AlH2F [P4/mmm, tetragonal] | GGA-PBEsol (remark: without LO-TO splitting) | highest-frequency Γ mode without LO–TO splitting: 1954 cm-1
CrMoC2 [R-3m] | PET-OMat-S (machine-learned potential) | Hill-averaged shear modulus G_H: 135.2 GPa | VRH Young's modulus: 344.0 GPa | elastic constant C11: 436.8 GPa | elastic constant C12: 151.6 GPa | elastic constant C13: 180.6 GPa | elastic constant C33: 371.2 GPa
Zr2S3Te [Pmn2_1, orthorhombic] | r²SCAN+rVV10 | DOS within ~0.4 eV of E_F: 0.262 states/eV per atom
cubic double perovskite TaBiBa2O6, +2% uniaxial strain along [111] | AM05 | average volume per atom: 16.0 Å³ per atom